According to r²SCAN shifted to the HSE06 gap, the barium calcium molybdenum oxide Ba2CaMoO6 (space group No. 12) has a n∞ of 2.14, an optical permittivity ε_opt of 4.59, a real part of the complex refractive index at 589 nm of 2.22, a zero-frequency electronic birefringence Δn(0) of 0.007, a birefringence value (Δn) at λ = 589 nm of 0.007 and a constringence of 18.